Computed values

At the r²SCAN molecular dynamics level, the recoil ejection of Si from the surface of F/SiO2(101) (α-cristobalite, F coverage 4.9 nm⁻²) (32.23 eV Si recoil perpendicular to and away from the surface, site 2.44 Å below the outermost atom, 4 Si–O surface bonds, cell area 1.63 nm², 0 K, one run) shows a net upward shift of the silicon atom 3.71 fs into the trajectory of 0.54 Å, a net upward shift of the silicon atom 7.8 fs into the trajectory of 1.07 Å, a net upward shift of the silicon atom 11.4 fs into the trajectory of 1.50 Å, a net upward shift of the silicon atom 16.03 fs into the trajectory of 2.02 Å, a net upward shift of the silicon atom 21.25 fs into the trajectory of 2.53 Å and a net upward shift of the silicon atom 27.21 fs into the trajectory of 3.05 Å.
At the r2SCAN meta-GGA level, an In atom (bonded to 4 O and 1 H; to 5 O without the defect; 1.82 Å from the defect) at an O vacancy holding one H (charge -1; as H on metal; the missing O was bonded to 1 In and 3 Zn; nearest metals Zn at 1.7 Å, Zn at 1.9 Å, In at 2.1 Å, Zn at 2.6 Å and Zn at 2.9 Å) in In-Zn-O in the amorphous phase (In:Zn at. ratio 1:5) (remark: not checked against measurements; a learned potential made the glass; it may ionize in a larger cell; metals trap two of the electrons, and in HSE06 such forms are almost never as stable as charge +1; without the cell's charged background, about 0.2 eV higher per unit of positive charge; with the core hole its sign may differ) shows a ΔE_B(In 1s, initial state) with respect to the pristine-film In average of 0.15 eV and an initial-state In 1s core-level binding energy shift relative to the same atom in the defect-free structure of 0.10 eV.
At the HSE06 ΔSCF on r²SCAN geometries level, a Ga atom (neighbours O at 1.84, 1.86, 1.86 and 1.89 Å; nearest metal Ga at 3.02 Å) in In-Ga-O in the amorphous phase (In:Ga at. ratio 2:1) (defect-free quenched configuration #8) (remark: not checked against measurements; a learned potential made the glass) shows a Ga 2p binding energy relative to the average for gallium in the defect-free film of 0.15 eV.
At the r2SCAN meta-GGA level, an O vacancy holding one H in amorphous Ga-Sn-Zn oxide (Ga:Sn:Zn = 1:2:4) (charge -1, with H bonded to Zn at 1.70 Å, Zn at 1.72 Å, and 2.64 Å from the nearest O) (remark: a learned potential made the glass; this method's wavenumbers just missed their lab check) shows an ω_max of H (harmonic) of 1319 cm⁻¹ and a Bader net charge on hydrogen of -0.45 e.
At the HSE06 hybrid DFT level, Pd on Al's site in wurtzite AlN in P63mc (charge +2, spin 1/2, about Cs symmetry, nucleus: Al with 4 N at 1.86 to 1.94 Å, 3.14 Å from the atom with the most spin, mean of 4 alike) (remark: the isotropic part lacks core polarization) shows an isotropic component of the aluminum-27 hyperfine interaction of -6.82 MHz and an axial part b of the aluminum-27 hyperfine interaction (A∥ = A_iso + 2b) of 0.32 MHz.
At the LAK ΔSCF on r²SCAN geometries level, a Zn atom (with a share of the trapped electrons; neighbours O at 1.90 and 1.94 Å; nearest metal Ga at 2.42 Å; 1.59 Å from the defect) at an O vacancy (charge 0; the missing O was bonded to 1 Ga and 3 Zn; nearest metals Zn at 1.6 Å, Ga at 1.6 Å, Zn at 2.4 Å, Zn at 2.4 Å and Ga at 3.2 Å) in amorphous Ga-Zn oxide (Ga:Zn = 1:5) (remark: not checked against measurements; a learned potential made the glass) shows a Zn 2p binding energy relative to the average for zinc in the defect-free film of 0.36 eV.
At the r2SCAN meta-GGA level, Ir on Al's site in RuAl in Pm-3m (remark: not checked against measurements) shows an Ir impurity formation energy, referenced to bulk Ir and bulk Al of 2.06 eV.
At the GGA-PBEsol level, ZnO:Cd (8.33 cat%), layered hexagonal structure with the layers fixed flat (ε_xx = ε_yy = 0% referred to the wurtzite phase's (0001) plane, one SQS realization, Zn44Cd4O48) (remark: not checked against measurements) shows a cell length a of 3.259 Å and a unit-cell edge c of 4.953 Å.
According to G0W0@ωB97X-D3(BJ)//ωB97X-D3(BJ), gaseous TiCl(OH)3 (name: chlorotrihydroxotitanium) (remark: not checked against measurements) has a BE of occupied level 1 (levels counted from the highest, degeneracies grouped) of 11.2 eV, a BE of occupied level 2 (levels counted from the highest, degeneracies grouped) of 12.3 eV, a BE of occupied level 3 (levels counted from the highest, degeneracies grouped) of 12.4 eV, a BE of occupied level 4 (levels counted from the highest, degeneracies grouped) of 12.8 eV, a BE of occupied level 5 (levels counted from the highest, degeneracies grouped) of 13.3 eV and a BE of occupied level 6 (levels counted from the highest, degeneracies grouped) of 17.3 eV.
At the rev-vdW-DF2 level, the band of the C-C stretch of CH bonded to two C and Ru (the higher in wavenumber of 2 such; 2 modes per cell) at the reacting site after the step RuCp2 → Ru(C5H5)* + C5H5* on clean (111) surface of copper (cell area 0.9 nm²) (remark: not checked against measurements; the product may have lower forms) shows an integrated IR absorption intensity per cell, polarised along the surface normal of 0.0 km/mol.
According to PBE0-D3(BJ)/SMD//B3LYP-D4, the B-O bond-breaking step in the etching of borosilicate glass by aqueous F⁻ (cluster model B(OH)2-OSi(OH)3) (extra explicit waters: 2, etchant: 1 M, mechanism: associative) (remark: this method missed its lab check) has a Gibbs free energy barrier at 25 °C (largest rise from the reactants or any preceding minimum) of 74.5 kJ mol⁻¹ and a decadic logarithm of the Eyring–Polanyi rate per bond in s⁻¹ at 25 °C with etchant at 1 mol dm⁻³ of -0.3.
At the B3LYP-D4/C-PCM level, the first intermediate of F⁻ attack on the Si-O bond of the SiO2 cluster model Si(OH)F2-OSiH3 in aqueous solution (4 further explicit waters, etchant at 1 mol/L, associative path; at this point: adduct) shows a distance between the central Si and the leaving O of 1.662 Å.
At the PBEsol on r²SCAN geometries level, an Rh atom dissolved interstitially in amorphous Zr2Al2O7 (charge state q = +2, electron chemical potential at midgap, average over the cells' most stable sites) (remark: not checked against measurements; a learned potential made the glass) shows a solution energy referenced to bulk Rh of 2.63 eV and a formation energy with μ_Rh set to the energy of an isolated Rh atom of -4.04 eV.
According to r²SCAN on HSE06 geometries, Y incorporated on the Zr sublattice in hafnium zirconate (HfZrO4) in Pc, #7 (polar orthorhombic phase, Hf and Zr in alternate (001) planes, charge 0, spin 1/2, about C1 symmetry, nucleus: O with 2 Hf at 2.08 to 2.12 Å and 1 Zr at 2.21 Å, 2.71 Å from the atom with the most spin) (remark: a lower, rearranged state exists) has a ¹⁷O C_Q of 0.79 MHz and an atomic spin population (Voronoi partitioning) of 0.071 electrons.
At the RPBE on rescaled r²SCAN geometries level, an isolated 1.13 nm thick (10-10) slab of vanadium disilicide (VSi2) in P6222, #180 (17-layer slab, Si-terminated on both sides, outermost Si–Si interlayer spacing 0.64 Å before relaxation) (remark: this method missed its lab check on elements' work functions) shows a work function Φ of 4.31 eV.
According to r2SCAN meta-GGA, O-doped 3C-SiC (F-43m, 7.6×10²⁰ cm⁻³, 1.56% of Si sites substituted) (periodic impurities in the neutral charge state, lattice vectors from r2SCAN before doping, defect point group C_2v, SOC off) (remark: not checked against measurements; other states lie between the host-like edges) has a computed change in the gap between the host-like VBM and CBM on doping of 0.079 eV.